Computed values

When PbTa7O9 (P4/mmm) is calculated with HSEsol, the bulk modulus is 254 GPa.